r²SCAN run on NiSi2 (Fm-3m), bound C–vacancy pair, with the vacancy on the Si site,, C coordinated by 4 Si, one Ni displaced from its lattice site onto the Si sublattice (remark: rough, from a coarse k-mesh) finished: relaxation volume = -8.3 Å³
DD-r2SCAN run on wurtzite GaN (P63mc), B on Ga's site next to In on Ga's site, in its lowest form at each charge (remark: not checked against measurements) finished: relaxation volume (charge 0) = -5.9 Å³, slope of the formation energy with tensile biaxial strain in the (001) plane (charge 0) = 110 meV/%, slope of the formation energy with tensile strain under uniaxial stress along [100] (charge 0, minimum over orientations) = 26 meV/%, slope of the formation energy with tensile strain under uniaxial stress along [100] (charge 0, maximum over orientations) = 44 meV/%
r²SCAN run on zircon-type HfSiO4, titanium–aluminum complex (Ti_Hf–Al_Si), lowest-energy configuration for each charge state (remark: not checked against measurements) finished: relaxation volume (charge -1, Fermi level at the valence band top) = -1.2 Å³, relaxation volume (charge -1, Fermi level at the conduction band bottom) = -5.2 Å³, slope of the formation energy with tensile biaxial strain in the (001) plane (charge -1, Fermi level at the valence band top) = 116 meV/%, slope of the formation energy with tensile strain under uniaxial stress along [100] (charge -1, Fermi level at the valence band top, minimum over orientations) = 52 meV/%, slope of the formation energy with tensile strain under uniaxial stress along [100] (charge -1, Fermi level at the valence band top, maximum over orientations) = 58 meV/%
DD-r2SCAN run on diamond cubic Si, fluorine–gold complex (F_i–Au_Si), lowest-energy configuration for each charge state finished: relaxation volume (charge +1, Fermi level at the valence band top) = 15.0 Å³, relaxation volume (charge +1, Fermi level at the conduction band bottom) = 12.3 Å³, slope of the formation energy with tensile biaxial strain in the (001) plane (charge +1, Fermi level at the valence band top, minimum over orientations) = -134 meV/%, slope of the formation energy with tensile biaxial strain in the (001) plane (charge +1, Fermi level at the valence band top, maximum over orientations) = -109 meV/%, slope of the formation energy with tensile strain under uniaxial stress along [110] (charge +1, Fermi level at the valence band top, minimum over orientations) = -118 meV/%, slope of the formation energy with tensile strain under uniaxial stress along [110] (charge +1, Fermi level at the valence band top, maximum over orientations) = 16 meV/%
DD-r2SCAN run on zincblende AlAs (F-43m), nickel-on-aluminum substitution, lowest-energy configuration for each charge state (remark: not checked against measurements) finished: relaxation volume (charge 0) = -5.1 Å³, slope of the formation energy with tensile biaxial strain in the (001) plane (charge 0) = 26 meV/%, slope of the formation energy with tensile strain under uniaxial stress along [110] (charge 0) = 13 meV/%
HSE run on monoclinic ZrO2, magnesium–germanium complex (Mg_Zr–Ge_Zr), lowest-energy configuration for each charge state (remark: not checked against measurements) finished: relaxation volume (charge -2, Fermi level at the valence band top) = -2.4 Å³, relaxation volume (charge -2, Fermi level at the conduction band bottom) = -1.3 Å³, slope of the formation energy with tensile biaxial strain in the (001) plane (charge -2, Fermi level at the valence band top) = 95 meV/%, slope of the formation energy with tensile strain under uniaxial stress along [100] (charge -2, Fermi level at the valence band top) = -58 meV/%
r²SCAN run on CaF2 (Fm-3m), interstitial Al, in the lowest form on its migration path (remark: a rival form or path lies close; not checked against measurements) finished: relaxation volume (charge +1, Fermi level at the valence band top) = 23.4 Å³, relaxation volume (charge +1, Fermi level at the conduction band bottom) = 34.1 Å³
HSE run on zincblende GaSb (F-43m), fluorine at an interstitial site, in the energetically most favorable arrangement on its migration route (remark: not checked against measurements) finished: relaxation volume (charge -1, Fermi level at the valence band top) = 3.9 Å³, relaxation volume (charge -1, Fermi level at the conduction band bottom) = -20.5 Å³
DD-r2SCAN run on rutile GeO2, scandium-on-germanium substitution, lowest-energy configuration for each charge state (remark: not checked against measurements) finished: relaxation volume (charge 0) = 9.9 Å³
DD-r2SCAN run on 4H-SiC (P63mc), Al on Si's site next to interstitial O, in its lowest form at each charge (remark: not checked against measurements) finished: relaxation volume (charge -1, Fermi level at the valence band top) = 13.8 Å³, relaxation volume (charge -1, Fermi level at the conduction band bottom) = 13.3 Å³, slope of the formation energy with tensile biaxial strain in the (001) plane (charge -1, Fermi level at the valence band top) = -450 meV/%, slope of the formation energy with tensile strain under uniaxial stress along [100] (charge -1, Fermi level at the valence band top, minimum over orientations) = -251 meV/%, slope of the formation energy with tensile strain under uniaxial stress along [100] (charge -1, Fermi level at the valence band top, maximum over orientations) = -36 meV/%
r²SCAN run on Ta2N (P-31m), carbon at an interstitial site, another low site, C next to 6 Ta, host N displaced off the lattice sites, 2.14 Å from the nearest ideal Ta site (remark: rough, from a coarse k-mesh) finished: relaxation volume = 3.8 Å³
DD-r2SCAN run on MgO (Fm-3m), F on O's site next to Sc on Mg's site, in its lowest form at each charge (remark: the spin is unsure; not checked against measurements) finished: relaxation volume (charge 0) = 12.9 Å³
r²SCAN run on zinc-blende GaAs (F-43m), Ir on Ga's site, in its lowest form at each charge finished: relaxation volume (charge +1, Fermi level at the valence band top) = -1.3 Å³, relaxation volume (charge +1, Fermi level at the conduction band bottom) = 16.4 Å³, slope of the formation energy with tensile biaxial strain in the (001) plane (charge +1, Fermi level at the valence band top, minimum over orientations) = -27 meV/%, slope of the formation energy with tensile biaxial strain in the (001) plane (charge +1, Fermi level at the valence band top, maximum over orientations) = 23 meV/%, slope of the formation energy with tensile strain under uniaxial stress along [110] (charge +1, Fermi level at the valence band top, minimum over orientations) = -45 meV/%, slope of the formation energy with tensile strain under uniaxial stress along [110] (charge +1, Fermi level at the valence band top, maximum over orientations) = 19 meV/%
r²SCAN run on cubic BAs, cobalt at an interstitial site, in the energetically most favorable arrangement on its migration route (remark: not checked against measurements) finished: relaxation volume (charge +1, Fermi level at the valence band top) = 10.6 Å³, relaxation volume (charge +1, Fermi level at the conduction band bottom) = 9.4 Å³
HSEsol run on monoclinic HfO2 (P21/c), Lu on Hf's site next to Sn on Hf's site, in its lowest form at each charge (remark: not checked against measurements) finished: relaxation volume (charge +1, Fermi level at the valence band top) = 7.3 Å³, relaxation volume (charge +1, Fermi level at the conduction band bottom) = 9.2 Å³
HSE run on zincblende CdTe (F-43m), hydrogen–sodium complex (H_i–Na_Cd), lowest-energy configuration for each charge state (remark: not checked against measurements) finished: relaxation volume (charge 0) = 11.5 Å³, slope of the formation energy with tensile biaxial strain in the (001) plane (charge 0) = -20 meV/%, slope of the formation energy with tensile strain under uniaxial stress along [110] (charge 0, minimum over orientations) = -23 meV/%, slope of the formation energy with tensile strain under uniaxial stress along [110] (charge 0, maximum over orientations) = 3 meV/%